Calculated properties

We ran transition-state theory on rev-vdW-DF2//r2SCAN+rVV10 on the reaction Ru(PhEt)(Et-chd) → Ru(PhEt)* + Et-chd* (Ru(PhEt)(Et-chd) = (1-ethyl-1,4-cyclohexadiene)(ethylbenzene)ruthenium) at a full inhibitor layer of pyridine (bound by pyridine → C5H4N* + ½ H2; 4.7 per nm²), less one molecule per cell, on bare Cu(111) (1.48 nm² cell, gas at 10 Pa) (remark: not checked against measurements; a higher saddle may lie on the way; a spectator ligand has slipped on or left its metal; from a constrained structure, not a true saddle; the inhibitors move aside, over an unknown barrier; with estimated vibrations) and found that its log10 of the rate constant of the reaction from the adsorbed state in s⁻¹ (250 °C) is -18.0.
When the reaction O-H* + Hf(NMe2)4 → O-Hf(NMe2)3* + HNMe2 (Hf(NMe2)4 = tetrakis(dimethylamido)hafnium) at a full inhibitor layer of p-toluidine (bound by toluidine + OH* → C7H8N* + H2O; 4.2 per nm²), less one molecule per cell, on amorphous HfO2 with 6.7 OH per nm² (1.19 nm² cell, gas at 10 Pa) is calculated with transition-state theory on optB88-vdW//r2SCAN+rVV10 (remark: not checked against measurements; from a constrained structure, not a true saddle; one patch of a glass that a learned potential made; with estimated vibrations), the log10 of the rate constant of the reaction from the adsorbed state in s⁻¹ (250 °C) is -18.3.
When the reaction [C2H6N]* + Ru(EtCp)(NC4H4) → EtCp* + [C2H6N]Ru(NC4H4) (Ru(EtCp)(NC4H4) = (ethylcyclopentadienyl)(pyrrolyl)ruthenium) at a full inhibitor layer of bis(dimethylamino)dimethylsilane (bound by SiMe2(NMe2)2 → SiC4H12N* + C2H6N*; 1.1 per nm²) on bare TiN(100) (1.78 nm² cell, gas at 10 Pa) is calculated with transition-state theory on rev-vdW-DF2//r2SCAN+rVV10 (remark: not checked against measurements; from a constrained structure, not a true saddle; its electronic state is in doubt; with estimated vibrations), the log10 of the rate constant of the reaction from the adsorbed state in s⁻¹ (250 °C) is -23.2.
When the reaction [C6H6N]* + GaCl3 → Cl* + [C6H6N]GaCl2 at a full inhibitor layer of aniline (bound by aniline + OH* → C6H6N* + H2O; 4.5 per nm²), less one molecule per cell, on amorphous Al₂O₃ with 7.2 OH/nm² (1.11 nm² periodic slab, gas held at 10 Pa) is calculated with transition-state theory on HSE06-D3(BJ)//r2SCAN+rVV10 (remark: not checked against measurements; from a constrained structure, not a true saddle; one patch of a glass that a learned potential made; the slab has a lower form; with estimated vibrations), the log10 of the rate constant of the reaction from the adsorbed state in s⁻¹ (250 °C) is 4.7.